Q: What does PBEsol give for trigonal In5Cu [P-3m1, No. 164]?
A: The heat of formation is 0.06 eV per atom.

Q: What does optB86b-vdW give for Rn [P63/mmc] (at 3 GPa)?
A: The cell volume per atom is 47.0 Å³/atom.

Task: estimate the GFN1-xTB (tight binding) result for rhombohedral In2B5P3As4 [R3m, No. 160] (remark: doubtful: this method may have relaxed the cell to another structure than the given one).
Answer: cell volume per atom 15.7 Å³/atom

Task: estimate the PBEsol result for tetragonal BaPdInZn2 [I4mm, No. 107].
Answer: C33 76.84 GPa, C44 10.41 GPa, unscreened plasma energy averaged over polarisation directions 4.458 eV, unscreened plasma energy in the basal plane 4.478 eV, Drude ħω_p (c-axis component) 4.418 eV and direction-averaged resistivity scaling figure of merit (ρ0λ) 14.53 10⁻¹⁶ Ω m²

Q: What does HISS give for LaCoRh [Imma] (remark: not the ground state; doubtful)?
A: The cell volume per atom is 19.0 Å³/atom.

Q: What does LDA give for orthorhombic CsRbCaFI3 [Imm2, No. 44]?
A: The cell volume per atom is 36.1 Å³/atom.

Q: What does r2SCAN+SOC give for orthorhombic TaPt [Cmcm, No. 63] (biaxially strained by -3% in the (010) plane) (remark: doubtful)?
A: The strain energy Es is 40.75 meV atom⁻¹.

Q: What does PBEsol give for tetragonal Rh2PdAuNi4Ge4 [I4mm, No. 107] (under biaxial strain of +1.6% in the (001) plane, other dimensions fixed) (remark: without LO-TO splitting)?
A: The ω_max(Γ) is 297 1/cm.

Q: What does r2SCAN give for monoclinic LaSc3Se4O4 [C2, No. 5]?
A: The heat of formation is -2.58 eV per atom.

Q: What does SevenNet-l3i5 (machine-learned potential) give for tetragonal AgCuCdSiTe4 [I-4, No. 82] (biaxially strained by +1% in the (110) plane) (remark: without LO-TO splitting)?
A: The ω_max(Γ) is 320 1/cm.

Q: What does optB88-vdW give for Ni3Se5O [R3] (remark: doubtful: it includes the strain energy of another functional's geometry)?
A: The enthalpy of mixing ΔH_mix from the P-3m1 end members NiO2 and NiSe2 is 68.10 meV atom⁻¹.

Q: What does HSE06 give for Ti2NbRuAl4 [Pmmm]?
A: The DOS within ~0.2 eV of EF is 0.452 states/eV per atom.